| Compound | Theory | Remark | κAF at 600 K [W/mK] |
|---|---|---|---|
| amorphous Zn51Sn49 oxide | r2SCAN+rVV10 | a learned potential made the glass; this method failed its lab check; its conductivities tend to be low | 0.932 |
| amorphous SiC₀.₆₉₅ (2.500 g/cm3) | r2SCAN+rVV10 | a learned potential made the glass; this method failed its lab check; its conductivities tend to be low | 1.15 |
| amorphous Si₂₂.₈Al₄.₈Ti₄.₂B₂.₈O₆₅.₄ | r2SCAN+rVV10 | a learned potential made the glass; this method failed its lab check; its conductivities tend to be low | 1.07 |
| amorphous GeTeS (atomic ratio Ge:Te:S = 32:30:38) | r2SCAN+rVV10 | a learned potential made the glass; this method failed its lab check; its conductivities tend to be low | 0.153 |